Simulation summary

Compound & Space group & Case & Method & Remark & Result & measured \\
\hline
GaVCl3 & Cmcm & - & r2SCAN+U+rVV10 & - & maximum local moment m_max 2.42 μB; net magnetization 0.00 T; energy gain of the FM state over the most stable alternative spin configuration -119 meV per magnetic atom & - \\
Mg2Cd2TeS3 & Pmc21 & - & HSE06 & - & calculated band gap 1.92 eV & - \\
TaV2B6 & P6/mmm & - & r²SCAN & - & heat of formation -0.74 eV/atom & - \\
AcRhGe3 & I4mm & - & r²SCAN & - & average volume per atom 20.7 Å³/atom & - \\
CuGe4P3 & Pc & - & HSE06 & - & calculated E_g^dir 0.60 eV & - \\
LiBe2InTe4 & I-4 & - & HSEsol & - & calculated band gap 2.02 eV & - \\
grattarolaite (Fe3O3(PO4)) & - & - & r²SCAN & - & heat of formation -1.92 eV/atom & - \\
Bi2OCl2F2 & P-1 & gap: HSE06, wavelength: 589, thickness: 500 & r2SCAN+rVV10 with independent particles and HSE06's gap, where absorption reaches 1 per μm & by direct transitions alone, 0.39 eV above the indirect gap & absorption onset (α = 1 μm⁻¹) 4.99 eV & - \\
GdYB8 & Cmmm & - & r²SCAN & - & heat of formation -0.65 eV/atom & - \\
Ni3Si (trinickel silicide) & Fm-3m & - & r²SCAN & - & volumetric mass density 8.09 g/cm³; cohesive energy E_c 5.01 eV/atom; density of states at the Fermi energy 0.631 per eV per atom & Ni3Si (Cu3Au type, Pm-3m): density 7.905 g/cm³ \\
Rb2MnPdF6 & Fm-3m & - & r2SCAN+U & - & volumetric mass density 4.70 g/cm³ & - \\
V6AlP & Pm-3 & - & PBE & - & heat of formation -0.38 eV/atom & - \\